Q: What does PBEsol give for Co2Ag3Cu (P2/m) (+2.25% shear strain between [100] and [010])?
A: The electronic density of states near the Fermi level (within about 0.2 eV) is 0.919 states/eV per atom, the spin polarization around the Fermi energy is -67.37 %, the maximum local spin moment is 1.721 μ_B, the energy difference ΔE with respect to the unstrained lattice is 1.226 meV atom⁻¹ and the σ_shear is 1.232 GPa.

Task: estimate the rigid-ion Morse (force field) result for Sr2CaO3 (P-3m1) (-1.2% biaxial strain in the (0001) plane).
Answer: min. optical phonon freq. at Γ (imag. as negative) 111.6 cm⁻¹

Task: estimate the PBEsol result for Au5Ag2 (R-3m).
Answer: electronic density of states near the Fermi level (within about 0.2 eV) 0.289 states/eV per atom

Task: estimate the PBEsol result for V3Re7 (P3m1).
Answer: heat of formation 0.12 eV atom⁻¹

Task: estimate the PBEsol result for LaAgW2O8 (C2/m) (-3% biaxial strain in the (001) plane).
Answer: mean atomic volume 13.2 Å³ per atom

Task: estimate the rev-vdW-DF2 result for AlTaSe4 (P-6m2).
Answer: mean atomic volume 22.1 Å³ per atom

Task: estimate the PBE+U result for Li5Ni3As4O16 (Pm).
Answer: lattice parameter a 4.924 Å, unit cell dimension b 5.937 Å, c 10.49 Å and lattice parameter β (conventional cell) 90.70 °

Task: estimate the r2SCAN result for ordered Hf0.2Zr0.8O2 (R-3m).
Answer: hole effective mass (harmonic mean over directions) 0.716 m_0

Task: estimate the rSCAN result for CdMnS2 (Cm) (remark: doubtful: it includes the strain energy of another functional's geometry).
Answer: heat of formation -0.95 eV atom⁻¹

Task: estimate the PBEsol result for B2 NiTi (Pm-3m).
Answer: compression modulus 174 GPa
Experiment gives NiTi (Pm-3m) a bulk modulus of 140 GPa (B2).

Task: estimate the AM05 result for Co2Cu2InTl (P-6m2).
Answer: total magnetic moment per atom 0.40 μ_B/atom

Q: What does MACE-MPA-0 (machine-learned potential) give for InCu3O2 (Pmma)?
A: The mean atomic volume is 15.5 Å³ per atom.